| Formula | Space group | Method | Remark | Result |
|---|---|---|---|---|
| AlTa5 | No. 65 | r2SCAN | - | elastic tensor component C44 97.9 GPa; elastic tensor component C55 98.7 GPa; elastic tensor component C66 43.0 GPa |
| Al2Er3Ni6 | No. 229 | r2SCAN | - | elastic tensor component C11 173 GPa; elastic tensor component C12 85.5 GPa; elastic tensor component C44 76.0 GPa |
| Al4CoGd2Ge2 | No. 139 | r2SCAN | - | elastic tensor component C11 207 GPa; elastic tensor component C12 52.1 GPa; elastic tensor component C13 35.9 GPa; elastic tensor component C33 210 GPa; elastic tensor component C44 58.1 GPa; elastic tensor component C66 80.5 GPa |
| Fe8GeHf3 | No. 160 | r2SCAN | - | elastic tensor component C11 275 GPa; elastic tensor component C12 108 GPa; elastic tensor component C13 92.9 GPa; elastic tensor component C33 287 GPa; elastic tensor component C44 67.4 GPa; elastic tensor component C14 -10.8 GPa |
| Bi4Mg10Pt | No. 87 | r²SCAN+rVV10 | - | elastic tensor component C16 -2.4 GPa |
| Eu3Rh | No. 62 | r2SCAN | - | elastic tensor component C44 8.9 GPa; elastic tensor component C55 19.3 GPa; elastic tensor component C66 18.6 GPa |
| ordered Zr0.6Ti0.4 | No. 15 | r2SCAN | - | elastic tensor component C46 2.1 GPa |
| Ca3Si4Zn4 | No. 71 | r2SCAN | - | elastic tensor component C44 43.0 GPa; elastic tensor component C55 65.3 GPa; elastic tensor component C66 37.2 GPa |
| Ca2GaIr2 | No. 71 | r2SCAN | - | elastic tensor component C11 172 GPa; elastic tensor component C12 110 GPa; elastic tensor component C13 51.3 GPa; elastic tensor component C22 217 GPa; elastic tensor component C23 53.0 GPa; elastic tensor component C33 132 GPa |
| Co5U | No. 166 | r2SCAN | elastically unstable | elastic tensor component C11 227 GPa; elastic tensor component C12 148 GPa; elastic tensor component C13 107 GPa; elastic tensor component C33 228 GPa; elastic tensor component C44 0.1 GPa; elastic tensor component C14 -10.7 GPa |
| C10H28Cl2N2O2S2 | P-1 | r²SCAN+rVV10 | - | elastic tensor component C24 0.7 GPa; elastic tensor component C25 -1.6 GPa; elastic tensor component C26 -0.8 GPa; elastic tensor component C34 -1.4 GPa; elastic tensor component C35 -4.1 GPa; elastic tensor component C36 0.5 GPa |
| Ca2O6PtZn | No. 14 | r2SCAN | - | elastic tensor component C46 2.3 GPa |
| AlNSc2Zr | No. 123 | r2SCAN | - | elastic tensor component C11 249 GPa; elastic tensor component C12 56.1 GPa; elastic tensor component C13 67.5 GPa; elastic tensor component C33 279 GPa; elastic tensor component C44 86.1 GPa; elastic tensor component C66 92.9 GPa |
| LaNi2Zn5 | Immm | r2SCAN | - | elastic tensor component C44 25.1 GPa; elastic tensor component C55 15.5 GPa; elastic tensor component C66 50.5 GPa |
| CuFe5O24P6 | No. 146 | r²SCAN+U | - | elastic tensor component C15 1.3 GPa |
| Sr2PtAgSn2 | Pmc21 | r2SCAN | - | elastic tensor component C11 117 GPa; elastic tensor component C12 54.6 GPa; elastic tensor component C13 29.7 GPa; elastic tensor component C22 93.5 GPa; elastic tensor component C23 40.0 GPa; elastic tensor component C33 95.2 GPa |
| Ga2Pt9V | No. 123 | r2SCAN | - | elastic tensor component C11 340 GPa; elastic tensor component C12 195 GPa; elastic tensor component C13 196 GPa; elastic tensor component C33 334 GPa; elastic tensor component C44 93.4 GPa; elastic tensor component C66 103 GPa |
| K3Se3Sn | No. 14 | r²SCAN+rVV10 | - | elastic tensor component C46 0.9 GPa |
| SeTe | No. 1 | r²SCAN+rVV10 | - | elastic tensor component C11 28.9 GPa; elastic tensor component C12 10.0 GPa; elastic tensor component C13 21.7 GPa; elastic tensor component C22 26.6 GPa; elastic tensor component C23 24.4 GPa; elastic tensor component C33 76.8 GPa |
| Y2Cu2Ag | P4/mbm | r2SCAN | - | elastic tensor component C11 91.3 GPa; elastic tensor component C12 74.3 GPa; elastic tensor component C13 64.9 GPa; elastic tensor component C33 95.4 GPa; elastic tensor component C44 15.5 GPa; elastic tensor component C66 24.9 GPa |
| Ca2Cu2S5Zr | No. 12 | r2SCAN | - | elastic tensor component C11 111 GPa; elastic tensor component C12 42.6 GPa; elastic tensor component C13 45.8 GPa; elastic tensor component C22 160 GPa; elastic tensor component C23 33.1 GPa; elastic tensor component C33 84.4 GPa |
| NbTa2 | No. 139 | r2SCAN | - | elastic tensor component C11 272 GPa; elastic tensor component C12 152 GPa; elastic tensor component C13 155 GPa; elastic tensor component C33 272 GPa; elastic tensor component C44 53.3 GPa; elastic tensor component C66 52.1 GPa |
| AgBa2Si3Zn4 | No. 115 | r2SCAN | - | elastic tensor component C11 109 GPa; elastic tensor component C12 30.7 GPa; elastic tensor component C13 50.7 GPa; elastic tensor component C33 93.1 GPa; elastic tensor component C44 30.1 GPa; elastic tensor component C66 31.1 GPa |
| C4H14Br4N2Sn | No. 14 | r²SCAN+rVV10 | - | elastic tensor component C46 0.5 GPa |
| C18H12CuN6S4 | No. 2 | r²SCAN+rVV10 | - | elastic tensor component C11 23.3 GPa; elastic tensor component C12 13.5 GPa; elastic tensor component C13 12.5 GPa; elastic tensor component C22 21.8 GPa; elastic tensor component C23 12.5 GPa; elastic tensor component C33 19.9 GPa |
| Ba2LaBiO6 | P21/c | r2SCAN | - | elastic tensor component C46 3.9 GPa |
| cesium trichlorochromate(II) | No. 15 | r²SCAN+U+rVV10 | - | elastic tensor component C11 35.6 GPa; elastic tensor component C12 13.6 GPa; elastic tensor component C13 8.0 GPa; elastic tensor component C22 37.3 GPa; elastic tensor component C23 7.8 GPa; elastic tensor component C33 43.4 GPa |
| Cd2MgSSe2 | No. 36 | r²SCAN+rVV10 | - | elastic tensor component C44 13.6 GPa; elastic tensor component C55 13.6 GPa; elastic tensor component C66 15.2 GPa |
| CaFeIrC2 | Cm | r2SCAN | - | elastic tensor component C11 160 GPa; elastic tensor component C12 58.8 GPa; elastic tensor component C13 44.6 GPa; elastic tensor component C22 304 GPa; elastic tensor component C23 140 GPa; elastic tensor component C33 123 GPa |
| Pt3Yb5 | No. 193 | r2SCAN | - | elastic tensor component C11 129 GPa; elastic tensor component C12 55.9 GPa; elastic tensor component C13 41.9 GPa; elastic tensor component C33 89.2 GPa; elastic tensor component C44 27.6 GPa |
| B2PrRu2 | No. 70 | r2SCAN | - | elastic tensor component C11 238 GPa; elastic tensor component C12 149 GPa; elastic tensor component C13 163 GPa; elastic tensor component C22 314 GPa; elastic tensor component C23 106 GPa; elastic tensor component C33 259 GPa |
| InPdSc | No. 189 | r2SCAN | - | elastic tensor component C11 167 GPa; elastic tensor component C12 90.0 GPa; elastic tensor component C13 89.4 GPa; elastic tensor component C33 108 GPa; elastic tensor component C44 43.9 GPa |